Simulation summary

rev-vdW-DF2 gives CHOH adsorbed on Ir(211) precovered with hexafluoroacetylacetonate at 1.6 per nm² (1.82 nm² cell, hfac: hexafluoroacetylacetonate) a Bader charge on the adsorbate (net) of -0.02 e, a ΔΦ_ads of -0.04 eV and a wavenumber of the stiffest harmonic adsorbate mode of 3508 cm^-1.
rev-vdW-DF2 predicts that atomic N adsorbed on Ru(0001) precovered with 0.6 cymene per nm² (1.59 nm² cell, cymene: p-cymene) has a Bader charge on the adsorbate (net) of -0.89 e, a ΔΦ_ads of 0.03 eV and a wavenumber of the stiffest harmonic adsorbate mode of 541 cm^-1.
rev-vdW-DF2 predicts that CF2 adsorbed on Rh(100) has a Bader charge on the adsorbate (net) of -0.31 e, a ΔΦ_ads at an area of 1.16 nm² per adsorbate of 0.17 eV and a wavenumber of the stiffest harmonic adsorbate mode of 1001 cm^-1.
rev-vdW-DF2 gives MoI₄ on Si-terminated Mo₃Si(110) with 8.9 preadsorbed Si atoms per nm² (1.35 nm² cell) a Bader charge on the adsorbate (net) of -0.58 e, a ΔΦ_ads of 0.19 eV and a wavenumber of the stiffest harmonic adsorbate mode of 223 cm^-1.
rev-vdW-DF2 predicts that N₂H₄(ads) on CO-precovered Mo(321) with a CO areal density of 9.0 × 10^14 cm⁻² (1.11 nm² cell) (remark: the layer rearranges into a lower form than its reference; the layer has a lower arrangement that the search missed; the search may have missed a lower arrangement of the layer) has a Bader charge on the adsorbate (net) of 0.23 e, a ΔΦ_ads of -1.01 eV and a wavenumber of the stiffest harmonic adsorbate mode of 3363 cm^-1.